- CoFeCrO4 in Imma: r2SCAN+U 1D u_rms(Co) at 0 K 0.039 Å, 1D u_rms(Fe) at 0 K 0.038 Å, 1D u_rms(Cr) at 0 K 0.036 Å, 1D u_rms(O) at 0 K 0.052 Å
- Y₂Te₂S in Ibam, orthorhombic: r2SCAN+rVV10 average phonon frequency 139 cm^-1, first-moment Debye temperature 266 K, largest gap in the vibrational density of states (VDOS) 0 cm^-1, energy of zero-point lattice vibrations 25.8 meV atom⁻¹, specific isochoric heat capacity cv at T = 298 K 0.256 kJ/(kg K)
- BaSr₂MgSi₂O₈ in P-3m1, trigonal: r2SCAN relative change in cell parameter a (%) for a relative volume change of 1% 0.36, relative change in cell parameter c (%) for a relative volume change of 1% 0.28
- GaTaO₄ in Pna2₁, orthorhombic, temperature: 600 K: r2SCAN lattice thermal conductivity along the a axis 2.0 W/m·K, κph ∥ b 2.8 W/m·K, phonon thermal conductivity parallel to c 2.9 W/m·K
- In₄As₃S in I-42m, tetragonal: r2SCAN superconducting transition temperature for μ* = 0.10 0.52 K, superconducting transition temperature for μ* = 0.16 0.00 K
- Ba₂AgSbO₆ in I4/m, tetragonal: r2SCAN+SOC (remark: The undoped crystal's own electrons and holes change the coefficient by 10 μV/K or more up to 10¹⁸ per cm³ at 600 K and up to 10²⁰ at 900 K, and the second set's often at heavier doping and lower temperature too. Those values, of which some even have their sign reversed, hang on the gap, and on giving electrons and holes the same relaxation time. r2SCAN usually makes a gap too narrow. HSE06 gives these bands a gap of 1.86 eV) intrinsic σ/τ along the a axis at 600 K 0.0027 ×10¹⁸ per Ω m s, intrinsic σ/τ along the a axis at 900 K 0.10 ×10¹⁸ per Ω m s, relaxation-time-normalized electrical conductivity of the undoped crystal parallel to the c axis at 600 K 0.0019 ×10¹⁸ per Ω m s, relaxation-time-normalized electrical conductivity of the undoped crystal parallel to the c axis at 900 K 0.053 ×10¹⁸ per Ω m s
- PbZr3O4F6 in Fm-3m: r2SCAN (remark: without LO-TO splitting) ω_max(Γ) 664 cm^-1
- Au(AsF6)2 in P-1: r2SCAN+rVV10 specific isochoric heat capacity cv at T = 298 K 0.507 kJ/(kg K)